With r²SCAN+rVV10, we obtain for the monoclinic NaInSi₂O₆ (11-1) surface [C2/c] an ionization potential of 6.54 eV. With r²SCAN+U, we obtain for tetragonal Sr₂CuTeO₆ (strontium copper tellurate) [I4/m] a free path beyond which half of the heat is carried at 300 K by the Boltzmann equation in r2SCAN+U of 11.7 nm and a share of the heat-carrying phonons' scattering that is by four-phonon collisions at 300 K by the Boltzmann equation in r2SCAN+U of 13.0 %. With DFT-r2SCAN, we obtain for the triclinic ZrSn₄O₁₀ (012) surface [P-1] a surface energy of 1.43 J/m2. With DFT-r2SCAN, we obtain for Ca3Al [Pm-3m] a shear modulus of 16 GPa and a Young's modulus of 41 GPa. With DFT-r2SCAN, we obtain for monoclinic CaLaMgTaO₆ [P2₁] (temperature: 300) a lattice thermal conductivity in its best direction at 300 K by the Boltzmann equation in r2SCAN of 4.02 W/(m K), a mean lattice thermal conductivity with one isotope of each element at 300 K by the Boltzmann equation in r2SCAN of 3.67 W/(m K), a share of the heat-carrying phonons' scattering that is by four-phonon collisions at 300 K by the Boltzmann equation in r2SCAN of 4.9 %, a free path beyond which half of the heat is carried at 300 K by the Boltzmann equation in r2SCAN of 55.0 nm, a lattice thermal conductivity along a at 300 K by the Boltzmann equation in r2SCAN of 4.02 W/(m K) and a lattice thermal conductivity along b at 300 K by the Boltzmann equation in r2SCAN of 3.42 W/(m K). With DFT-r2SCAN, we obtain for orthorhombic Ca₆Pt₅ [Immm] a magnetic moment of 0.00 μB/atom. With DFT-r2SCAN, we obtain for Nb2Ga3 [Fdd2] a shear modulus of 80 GPa and a Young's modulus of 205 GPa. Calculations on Zn2WO4 [C2/c] with r²SCAN+U yield a density of 6.71 g/cm³ and an energy above competing phases of 133 meV/atom. With r²SCAN+rVV10, we obtain for orthorhombic Sr₂MnAs₂ [Ibam] a bulk modulus of 50 GPa. With DFT-r2SCAN, we obtain for monoclinic Li₂ZnGeO₄ (lithium zinc orthogermanate) [Pc] a volume of 10.8 Å³/atom. Calculations on monoclinic Ho₂C₂Te [C2/m] (temperature: 300, grain: 1) with Boltzmann equation in r²SCAN yield a mean width of the phonons, as a share of their frequency, at 300 K by the Boltzmann equation in r2SCAN of 1.56 % and a share of the lattice thermal conductivity that is tunnelling between modes at 300 K by the Boltzmann equation in r2SCAN of 1.00 %. Calculations on the (001) surface of arsenopyrite-type RhP2 [P21/c] with DFT-r2SCAN yield a surface energy of 1.30 J/m2.